## gas-phase oxidative addition Ir(Me-amd)(CO)2 + H2 → IrH2(Me-amd)(CO)2, Me-amd: N,N'-dimethylacetamidinate
ωB97M-V//ωB97X-D3(BJ) results
remark: this method missed its lab check on transition metals' reaction enthalpies
ΔG_rxn (100 °C, 1 bar): 15.2 kJ/mol